| crystal | case | functional | remark | result |
|---|---|---|---|---|
| (CH<sub>3</sub>)<sub>3</sub>CNH<sub>2</sub> adsorbed on Ru(0001) already carrying 2.0 CH<sub>2</sub>CHCHCH<sub>2</sub> adsorbates per square nanometre | 1.02 nm² surface supercell | optB88-vdW//rev-vdW-DF2 | the same calculation in rev-vdW-DF2 missed its lab check on clean surfaces | adsorption energy (negative if bound) -1.22 eV; change in adsorption energy from the clean surface (positive if weaker) 0.26 eV |
| SiH(NMe2)3 adsorbed on Si0.5Ge0.5(100), with OH on each dimer's Si and H on its Ge, on alternate sides of the row | coverage 0.82 per nm², intact | r2SCAN+rVV10 | not checked against measurements; one random arrangement of the alloy | adsorption energy (negative if bound) -0.85 eV |
| nitrogen atom bound to the bare gold(111) surface | at an adsorbate coverage of 0.86 per square nanometre | RPBE | the same calculation in r2SCAN+rVV10 missed its lab check; the real surface's reconstruction is left out | adsorption energy (negative if bound) -2.34 eV; adsorption energy (against half a free N2 molecule) 2.73 eV |
| SiH3(NMe2) adsorbed on AlN(10-10), with one OH on each top Al and one H on each top N | undissociated, 1.08 molecules/nm² | rev-vdW-DF2//r2SCAN+rVV10 | not checked against measurements; the surface is metastable, as it has a lower form | adsorption energy (negative if bound) -0.50 eV |
| CO<sub>2</sub> on wurtzite ZnO(0001) hydroxylated with 5.6 bridging OH per square nanometre | undissociated, 0.92 molecules/nm² | HSE06-D3//r2SCAN+rVV10 | not checked against measurements; the slab has an unscreened polarization field; a bond of the surface opens | adsorption energy (negative if bound) -1.74 eV |
| CH<sub>3</sub>OH/Ir(100) | - | rev-vdW-DF2 | this method missed its lab check | adsorption energy (negative if bound) -0.76 eV; formation energy (against CH4(g), H2O(g) and H2(g)) 0.42 eV |
| Rh(hfac)(CO)2 adsorbed on Rh(211) precovered with 5.6 CO per nm² | 1.78 nm² cell, hfac: hexafluoroacetylacetonate | rev-vdW-DF2 | this method missed its lab check on clean surfaces | adsorption energy (negative if bound) -2.48 eV |
| HCN adsorbate on Si-terminated NbSi<sub>2</sub>(10-12) bearing 3.9 Cl atoms nm⁻² | 1.53 nm² surface supercell | RPBE//rev-vdW-DF2 | the same calculation in rev-vdW-DF2 missed its lab check on clean surfaces | adsorption energy (negative if bound) -1.49 eV; change in adsorption energy from the clean surface (positive if weaker) -0.13 eV |
| SiH3N(CH3)2 adsorbed on Ni/Si-terminated NiSi(111) precovered with 1.9 (EtCp) per nm² | 1.54 nm² cell | r2SCAN+rVV10//rev-vdW-DF2 | the same calculation in rev-vdW-DF2 missed its lab check on clean surfaces | adsorption energy (negative if bound) -0.89 eV |
| Al(C<sub>2</sub>H<sub>5</sub>)<sub>3</sub> adsorbed on the mixed aluminum/rhodium-terminated (110) face of RhAl already covered with 9.9 fluorine atoms per square nanometer | 1.01 nm² surface supercell | rev-vdW-DF2 | this method missed its lab check on clean surfaces; the surface itself rearranges; the layer rearranges into a lower form than its reference; it may split as it lands; the layer has a lower arrangement that the search missed; the search may have missed a lower arrangement of the layer; may include a further rebuilding of the surface | adsorption energy (negative if bound) -2.24 eV |
| atomic Cl adsorbate on the Si termination of CoSi<sub>2</sub>(111) after preadsorption of I to an areal density of 6.3 atoms/nm² | 1.12 nm² surface supercell | r2SCAN+rVV10//rev-vdW-DF2 | the same calculation in rev-vdW-DF2 missed its lab check on clean surfaces; the layer has a lower arrangement that the search missed | adsorption energy (negative if bound) -3.20 eV; change in adsorption energy from the clean surface (positive if weaker) 0.17 eV |
| acetylacetone (enol) adsorbed on Ge(111), with one Cl on each top Ge atom | coverage 0.80 per nm², intact | ωB97M-V//r2SCAN+rVV10 | not checked against measurements | adsorption energy (negative if bound) -0.43 eV |
| HI adsorbed on Si-terminated tetragonal MoSi2(112) precovered with 6.5 I per nm² | 1.24 nm² cell | r2SCAN+rVV10//rev-vdW-DF2 | the same calculation in rev-vdW-DF2 missed its lab check on clean surfaces; the surface itself rearranges; the layer has a lower arrangement that the search missed | adsorption energy (negative if bound) -0.31 eV |
| NiCp(NO) adsorbed on Ni-terminated δ-Ni2Si(100) (axes b < a < c) precovered with 7.6 H per nm² | 1.05 nm² cell | r2SCAN+rVV10//rev-vdW-DF2 | the same calculation in rev-vdW-DF2 missed its lab check on clean surfaces; the layer rearranges into a higher form than its reference, and a lower one may exist | adsorption energy (negative if bound) -2.69 eV |
| MoOCl<sub>4</sub> adsorbate on Si-terminated Mo<sub>3</sub>Si(110) bearing 14.8 H atoms nm⁻² | 1.35 nm² surface supercell | RPBE//rev-vdW-DF2 | the same calculation in rev-vdW-DF2 missed its lab check on clean surfaces; the layer rearranges into a higher form than its reference, and a lower one may exist; it may split as it lands | adsorption energy (negative if bound) -1.09 eV; change in adsorption energy from the clean surface (positive if weaker) 0.55 eV |
| SiH2(NEt2)2 adsorbed on bare hexagonal La2O3(0001) | undissociated, 0.62 molecules/nm² | r2SCAN+rVV10 | not checked against measurements | adsorption energy (negative if bound) -1.95 eV |